DFT (r2SCAN) run on tetragonal Pd13MgCaLiSi2 [P4mm] finished: bulk modulus = 138 GPa
r2SCAN+rVV10 run on cubic PaCsO3 [Pm-3m] finished: bulk modulus = 146 GPa
DFT (PBEsol) run on monoclinic Zr5CeC4N2 [P2_1/m] finished: bulk modulus = 222 GPa
DFT (r2SCAN) run on hexagonal AlCuCa [P-6m2] finished: bulk modulus = 51 GPa
DFT (PBEsol) run on Li2Sc2Zr5N8 [P3m1] finished: bulk modulus = 201 GPa
DFT (r2SCAN) run on rhombohedral PbScIn5HfB8O24 [R3] finished: bulk modulus = 142 GPa
r2SCAN+rVV10 run on orthorhombic Si6Se [Cmcm] finished: bulk modulus = 57 GPa
DFT (r2SCAN) run on cubic CdCa3S4 [Pm-3m] finished: bulk modulus = 65 GPa
DFT (r2SCAN) run on hexagonal ThB2 [P6/mmm] finished: bulk modulus = 156 GPa
DFT (r2SCAN) run on Lu3O [P-3m1] finished: bulk modulus = 66 GPa
r2SCAN+U run on monoclinic FeAsO3 [C2/m] finished: bulk modulus = 19 GPa
DFT (r2SCAN) run on orthorhombic Tl2PdCa [Cmcm] finished: bulk modulus = 58 GPa
DFT (r2SCAN) run on monoclinic SnF3 [C2/c] finished: bulk modulus = 14 GPa
DFT (r2SCAN) run on rhombohedral In4ScLuO4 [R-3m] finished: bulk modulus = 59 GPa
r2SCAN+rVV10 run on marcasite-type FeSe2 [Pnnm] finished: bulk modulus = 130 GPa [experimental value: bulk modulus = 114.1 GPa (marcasite type (ferroselite), single crystal, 298 K, third-order Birch-Murnaghan fit, pressure derivative fixed at 4.6, X-ray diffraction under pressure)]
r2SCAN+U run on cubic V2TiO7 [Pa-3] finished: bulk modulus = 68 GPa
DFT (r2SCAN) run on hexagonal ReMoC [P6_3mc] finished: bulk modulus = 355 GPa
r2SCAN+rVV10 run on orthorhombic InMg2LiTe4 [Pmn2_1] finished: bulk modulus = 32 GPa
DFT (PBEsol) run on Th6N5F [C2/m] finished: bulk modulus = 173 GPa
r2SCAN+rVV10 run on orthorhombic GaZnBa3 [Cmcm] finished: bulk modulus = 17 GPa
r2SCAN+rVV10 run on Cs18Br19 [P-1] finished: bulk modulus = 17 GPa
r2SCAN+rVV10 run on Rb2CO3 [P21/c] finished: bulk modulus = 31 GPa
DFT (r2SCAN) run on rhombohedral Sc3Gd13O24 [R-3] finished: bulk modulus = 148 GPa
r2SCAN+U run on VO2F [P3121] finished: bulk modulus = 48 GPa
r2SCAN+rVV10 run on monoclinic In4HgTe3 [P2/c] finished: bulk modulus = 40 GPa
r2SCAN+rVV10 run on orthorhombic Zr6CuBi6S19Cl5 [Pmn2_1] finished: bulk modulus = 26 GPa
DFT (r2SCAN) run on tetragonal W5Nb8Sn4O39 [P4] finished: bulk modulus = 131 GPa
DFT (r2SCAN) run on monoclinic Bi8Pb4TlNi4 [P2_1] finished: bulk modulus = 18 GPa
DFT (r2SCAN) run on monoclinic Nb9Ta3Ga2Sc9CoO48 [P2] finished: bulk modulus = 191 GPa
DFT (r2SCAN) run on hexagonal NbTa3N4 [P-62m] finished: bulk modulus = 324 GPa
DFT (r2SCAN) run on Bi2Sc4N3 [P-3m1] finished: bulk modulus = 64 GPa
DFT (r2SCAN) run on orthorhombic GaNi12B5 [Immm] finished: bulk modulus = 237 GPa